At the r2SCAN+D3(BJ) level, C16H28CuN2O2 [C2/c] (-2.25% biaxial strain in the (100) plane) shows a calculated E_gap of 1.24 eV.

At the HSE level, MgVO3 [Cmcm] (-1% biaxial strain in the (010) plane) shows a magnetic moment of 0.20 Bohr magnetons per atom.

According to GW (G0W0@r2SCAN), SrPbW2S8 [I-4] has a calculated E_gap of 2.12 eV.

At the HSEsol level, antimony(III) sulfide [R-3c] (external pressure of 0.5 GPa) shows a calculated E_gap of 1.65 eV. In experiments on Sb2S3 (orthorhombic, Pnma) at ambient pressure, the band gap is 1.72 eV (298 K, direct).

According to LDA, SrCsH3 [Pm-3m] (uniaxially strained by +2% along [001]) has a lowest optical phonon frequency at Γ (imaginary shown as negative) of 62.96 cm-1, a mean electronic dielectric constant ε_∞ of 3.595, a static refractive index n(0) averaged over directions of 1.896 and a Δn (n_e − n_o) of 0.003.

According to GGA-PBEsol, caesium bismuth telluride [C2/m] (-1% (100) biaxial strain) (remark: doubtful: the gap is so narrow that the bands may be inverted) has a harmonic average of the effective mass of holes over crystal directions of 0.100 m₀.

According to GGA-PBEsol, Ir8W [I4/mmm] has a calculated E_gap of 0.00 eV.

At the GFN1-xTB (tight binding) level, AlGaIn6N8 [P3m1] (+2.4% (0001) biaxial strain) shows an E_strain of 8.425 meV/atom and an average in-plane stress (σ_xx + σ_yy)/2 (tensile > 0) of 3.417 GPa.

According to optB88-vdW, Cu3Ti [Pm-3m] has a DOS near E_F (about ±0.2 eV) of 1.405 states/eV per atom, an average electron speed at the Fermi level of 2.356 10⁵ m/s, a spin polarization near the Fermi level of 34.96 %, a C12 of 127.1 GPa, a C44 of 53.37 GPa and a largest atomic spin magnetic moment of 0.888 μ_B.

According to DSH, α-UH2O4 (+2% (100) biaxial strain) has a calculated E_gap of 6.13 eV.

At the r²SCAN level, AlZnNb4C2 [P-6m2] shows a length of lattice vector a of 3.128 Å, a unit-cell edge length c of 13.77 Å, a calculated density of 6.946 g/cm^3 and a mean distance to the closest neighbouring atom of 2.346 Å.

According to r²SCAN, Sn2TiWSe8 [C2/m] (-0.5% (001) biaxial strain) has a V/N of 25.5 A^3/atom.

According to optB88-vdW, SnSbO4 [I-4m2] has a V/N of 15.6 A^3/atom.

According to GGA-PBEsol, CuFe2ScZr2 [I4mm] (+2.4% (110) biaxial strain) has a V/N of 16.1 A^3/atom.

According to LMBJ, wurtzite-stannite Cu2MgSiSe4 ((010) plane strained biaxially by +4.5%, remaining dimensions unchanged) has a calculated minimum direct band gap of 1.256 eV.

According to AM05, silicon(IV) selenide [C222_1] has an electron effective mass m* of 1.36 m₀.

At the HSE level, ZnFeBa2N [P4/mmm] (remark: not the ground state; doubtful) shows an E_f of 0.13 eV/atom.

At the GGA-PBEsol level, AlGa2Sb2P [Imm2] shows a harmonic average of the effective mass of holes over crystal directions of 0.126 m₀, a Hill-averaged shear modulus G_H of 35.59 GPa, a modulus of elasticity (Hill average) of 89.55 GPa, a polycrystalline Poisson's ratio ν (Hill average) of 0.258 and an empirically estimated Vickers hardness of 5.374 GPa.

At the TASK level, Pb2TiO4 [I4/mmm] (remark: doubtful) shows a harmonic average of the effective mass of holes over crystal directions of 0.475 m₀.

According to HSE, manganese(II) selenide [P-3m1] (-2% (0001) biaxial strain) has a calculated E_gap of 2.62 eV. Measurements on unstrained MnSe (NaCl type, Fm-3m) find a band gap of 2.5 eV.

According to rSCAN, BiSO [I4/mmm] has an electron effective mass m* of 0.34 m₀.

According to HSE, LuYN2 [P-3m1] ((0001) plane strained biaxially by +2.4%, remaining dimensions unchanged) has a calculated E_gap of 1.04 eV.

According to MACE-MPA-0 (machine-learned potential), MnNi6 [R-3m] has a V/N of 11.0 A^3/atom.

At the r²SCAN level, Co21Mn2B6 [Fm-3m] (external pressure of 1.5 GPa) shows a DOS near E_F (about ±0.4 eV) of 0.925 states/eV per atom, a spin polarization near the Fermi level of -53.71 % and a largest atomic spin magnetic moment of 3.520 μ_B.